With RPBE, we obtain for YMn2Ge2C [P4/mmm] (spins alternating (001) planes) a D(E) averaged from about 0.4 eV below to about 0.4 eV above EF of 0.672 states/eV per atom and a largest single-site spin moment (m_max) of 0.717 μ_B. With LAK, we obtain for B2 MgAg [Pm-3m] (remark: doubtful: it includes the strain energy of another functional's geometry) a ΔE relative to P3m1 of -105.5 meV atom⁻¹. With LDA, we obtain for a two-dimensional structure of MoTe2 an electron affinity of 3.9 eV. Calculations on hexagonal Ta6BSi2 [P-62m, #189] with SevenNet-l3i5 (machine-learned potential) yield a K0 of 213 GPa.